Simulation summary

Q: What does r²SCAN give for ordered Te-for-As substitution (1 per 8 As sites) in gallium(III) arsenide in F4̄3m (neutral Ga8As7Te cell of symmetry F-43m, in tension along [111], other stresses relaxed)?
A: The transverse strain (along [1-10], at 15% tensile strain) is -2.2 %, the transverse strain (along [1-10], at 16.2% tensile strain) is -2.3 % and the transverse strain (along [1-10], at 17.5% tensile strain) is -2.2 %.

Q: What does r²SCAN give for pentamolybdenum trisilicide in I4/mcm (W5Si3-type structure, in tension along [001], other stresses relaxed) (remark: past the first instability in r2SCAN)?
A: The transverse strain (along [100], at 25% tensile strain) is -4.8 %, the transverse strain (along [100], at 27.5% tensile strain) is -5.1 %, the transverse strain (along [100], at 30% tensile strain) is -5.4 %, the transverse strain (along [100], at 32.5% tensile strain) is -5.7 %, the transverse strain (along [100], at 35% tensile strain) is -6.0 % and the transverse strain (along [100], at 37.5% tensile strain) is -6.3 %.

Q: What does r²SCAN give for niobium metal in Im3̄m (in tension along [100], other stresses relaxed) (remark: past the first instability in r2SCAN)?
A: The transverse strain (perpendicular to the load and to [010], at 5% tensile strain) is -1.6 %.

Q: What does r²SCAN give for Mo₃Al in Pm3̄n (Cr3Si-type structure, in tension along [100], other stresses relaxed)?
A: The transverse strain (perpendicular to the load and to [010], at 1% tensile strain) is -0.2 %, the transverse strain (perpendicular to the load and to [010], at 2.5% tensile strain) is -0.5 %, the transverse strain (perpendicular to the load and to [010], at 5% tensile strain) is -1.0 %, the transverse strain (perpendicular to the load and to [010], at 7.5% tensile strain) is -1.4 %, the transverse strain (perpendicular to the load and to [010], at 10% tensile strain) is -1.8 % and the transverse strain (perpendicular to the load and to [010], at 12.5% tensile strain) is -2.2 %.

Task: estimate the r²SCAN result for an ordered alloy with Hf on 1 of 8 Ti sites in TiN in Fm-3m (neutral Ti7HfN8 cell of symmetry Fm-3m, in tension along [100], other stresses relaxed).
Answer: transverse strain (along [010], at 1% tensile strain) -0.2 %, transverse strain (along [010], at 2.5% tensile strain) -0.4 %, transverse strain (along [010], at 5% tensile strain) -0.8 %, transverse strain (along [010], at 7.5% tensile strain) -1.1 %, transverse strain (along [010], at 10% tensile strain) -1.4 % and transverse strain (along [010], at 12.5% tensile strain) -1.8 %

Task: estimate the r²SCAN result for ordered W-for-Ru substitution (1 per 16 Ru sites) in ruthenium metal in P6₃/mmc (neutral Ru15W cell of symmetry P-6m2, in tension along [0001], other stresses relaxed).
Answer: transverse strain (along [2-1-10], at 1% tensile strain) -0.2 %, transverse strain (along [2-1-10], at 2.5% tensile strain) -0.5 %, transverse strain (along [2-1-10], at 5% tensile strain) -1.0 %, transverse strain (along [2-1-10], at 7.5% tensile strain) -1.4 %, transverse strain (along [2-1-10], at 10% tensile strain) -1.7 % and transverse strain (along [2-1-10], at 11.2% tensile strain) -1.9 %

Q: What does r²SCAN give for aluminium antimonide in F4̄3m (in tension along [111], other stresses relaxed)?
A: The transverse strain (perpendicular to the load and to [1-10], at 15% tensile strain) is -1.8 %, the transverse strain (perpendicular to the load and to [1-10], at 17.5% tensile strain) is -1.8 % and the transverse strain (perpendicular to the load and to [1-10], at 20% tensile strain) is -1.8 %.

Task: estimate the r²SCAN result for barium difluoride in Fm3̄m (fluorite-type structure, in tension along [110], other stresses relaxed) (remark: past the first instability in r2SCAN).
Answer: transverse strain (perpendicular to the load and to [001], at 17.5% tensile strain) -4.1 %, transverse strain (perpendicular to the load and to [001], at 20% tensile strain) -4.4 %, transverse strain (perpendicular to the load and to [001], at 22.5% tensile strain) -4.8 %, transverse strain (perpendicular to the load and to [001], at 25% tensile strain) -5.1 %, transverse strain (perpendicular to the load and to [001], at 27.5% tensile strain) -5.3 % and transverse strain (perpendicular to the load and to [001], at 30% tensile strain) -5.6 %